Computed values

Formula, System, Functional, Remark, Result
low-cristobalite SiO2(101) (single-silanol coverage: 4.9 nm⁻²), "band of the rock of CH3 bonded to Si (mixed with the antisymmetric Si-C stretch of CH3 bonded to Si; the 3rd highest in wavenumber of 3 such; 2 modes per cell) at the reacting site before the step O-SiMe3* + Sn(NMe2)4 → O-Sn(NMe2)3* + SiMe3(NMe2) (earlier: SiMe3(NMe2) binds at O-H and loses NMe2 as HNMe2), 1.6 nm² per periodic cell", rev-vdW-DF2, not checked against measurements, "infrared intensity (per cell, field normal to the surface) 0.6 km/mol"
H/Si(111) (H-capped everywhere but the reacting site), "band of the Si-Si stretch of SiH2 bonded to two Si (mixed with the Si-Si stretch of SiH3 bonded to Si; one mode per cell) at the reacting site after the step Si2H6(g) → Si2H5* + H* (at two neighbouring top atoms (bare Si and bare Si)), 1.2 nm² per periodic cell", r2SCAN+rVV10, not checked against measurements; the product may have lower forms, "infrared intensity (per cell, field normal to the surface) 0.1 km/mol"
β-Si3N4(0001) with OH and NH coverages of 6.0 and 6.0 nm⁻², "band of the bend of OH bonded to Si (one mode per cell) at the reacting site after the step O-H* + SiMe3(NMe2) → O-SiMe3* + HNMe2, 1.5 nm² per periodic cell", PBEsol, "not checked against measurements; the product may have lower forms; rough, from few k-points", "infrared intensity (per cell, summed over both in-plane directions) 36 km/mol"